First-principles data

Q: What does LDA give for Ag3VTe4 (P-43m)?
A: The E_f is -0.08 eV atom⁻¹.

Q: What does WC give for YMn2Ga2C (P4/mmm) (remark: doubtful: it includes the strain energy of another functional's geometry)?
A: The E_f is -0.37 eV atom⁻¹.

Q: What does r2SCAN+D3(BJ) give for Ti4ZrS5Se5 (P3m1)?
A: The E_f is -1.48 eV atom⁻¹.

Q: What does BLYP give for YNi2Zn (R-3m)?
A: The E_f is -0.48 eV atom⁻¹.

Task: estimate the PET-MAD-S 1.6 (machine-learned potential) result for Ga5PAs2Sb2 (R3m).
Answer: E_f -0.33 eV atom⁻¹

Task: estimate the r²SCAN result for stannite Cu2ZnSiTe4 (I-42m).
Answer: E_f -0.23 eV atom⁻¹

Q: What does GGA-PBEsol give for BaPb2V6O18 (C2)?
A: The E_f is -2.32 eV atom⁻¹.

Task: estimate the HSE06 result for TaVPt6 (Cmmm).
Answer: E_f -0.75 eV atom⁻¹

Task: estimate the r²SCAN result for Ag2HgGeSe3Te (Cm).
Answer: E_f -0.21 eV atom⁻¹

Q: What does HSE06 give for NbSbS (Immm)?
A: The E_f is -0.44 eV atom⁻¹.

Q: What does BEEF-vdW give for VTe2 (vanadium(IV) telluride) (P-3m1) (remark: doubtful: it relaxed to a cell whose proportions differ from the given one's by over 8%)?
A: The E_f is -0.28 eV atom⁻¹.

Q: What does r²SCAN give for Mg4STe3 (Pmn21)?
A: The E_f is -1.20 eV atom⁻¹.

Q: What does GGA-PBEsol give for In5N4Sb (R3m)?
A: The E_f is 0.10 eV atom⁻¹.

Task: estimate the HSE06 result for ScTaC2 (R3m) (remark: doubtful: it includes the strain energy of another functional's geometry).
Answer: E_f -0.41 eV atom⁻¹

Task: estimate the r2SCAN+rVV10 result for Hf2ZrN (Cmmm).
Answer: E_f -1.09 eV atom⁻¹

Task: estimate the r²SCAN result for Pb3GeO8 (P-4m2).
Answer: E_f -1.03 eV atom⁻¹

Task: estimate the mBEEF result for RbBa2AgBr6 (R3) (remark: doubtful: it includes the strain energy of another functional's geometry).
Answer: E_f -2.03 eV atom⁻¹

Q: What does rev-vdW-DF2 give for Cu6Zn2N (Fm-3m)?
A: The E_f is 0.13 eV atom⁻¹.

Q: What does r²SCAN give for NaAuF6 (R-3)?
A: The E_f is -1.60 eV atom⁻¹.

Task: estimate the GGA-PBEsol result for ordered Ga0.5Al0.5P0.25Sb0.75 (R3m).
Answer: E_f -0.14 eV atom⁻¹

Q: What does GGA-PBEsol give for L12-ordered Cu3Ag?
A: The E_f is 0.08 eV atom⁻¹.

Task: estimate the LDA result for BeNa2SiSe4 (I-4).
Answer: E_f -0.81 eV atom⁻¹

Q: What does SevenNet-0 (machine-learned potential) give for HgAlSI (P3m1) (remark: doubtful: it relaxed to a cell whose proportions differ from the given one's by over 8%)?
A: The E_f is -0.67 eV atom⁻¹.

Task: estimate the MACE-MPA-0 (machine-learned potential) result for Y3Sc2InN6 (C2/m).
Answer: E_f -1.42 eV atom⁻¹